Simulation summary

compound & symmetry & system & theory & remark & result \\
\hline
Sc$_{4}$Pt$_{3}$ & R$\bar{3}$m, rhombohedral & - & DFT (r2SCAN) & - & crystallographic density D$_{x}$ 9.315 g cm⁻³; average nearest-neighbor distance ⟨d$_{NN}$⟩ 2.779 angstrom; cell parameter a 4.595 angstrom; c 22.38 angstrom; mean bond length between the Pt site and its 8 nearest neighbours 2.818 angstrom \\
Bi4Sb2S3 & P-3m1 & - & HSE06+D3(BJ) & - & min. optical phonon freq. at Γ (imag. as negative) -39.40 cm^-1 \\
Ba$_{2}$YO$_{3}$F & P4/nmm, tetragonal & - & DSH & - & calculated energy gap 6.6 eV \\
CsLiCuAgBr$_{4}$ & C2, monoclinic & - & PET-OMAD-S (machine-learned potential) & - & average volume per atom 31 Å^3/atom \\
MgPtPdAl & F-43m & - & r2SCAN+SOC & - & average volume per atom 15 Å^3/atom \\
In2S & Cmcm & -1.5% biaxial strain in the (001) plane & DFT (r2SCAN) & without LO-TO splitting & highest-frequency Γ mode without LO–TO splitting 180 cm^-1 \\
Cr$_{2}$SiMoC$_{4}$ & P3m1, trigonal & - & DFT (r2SCAN) & - & min. optical phonon freq. at Γ (imag. as negative) 80.77 cm^-1 \\
As1 Cd2 I1 & I-42d & using the Cd2AsBr cell parameters & PBEsol+D3 & - & min. optical phonon freq. at Γ (imag. as negative) -31.82 cm^-1 \\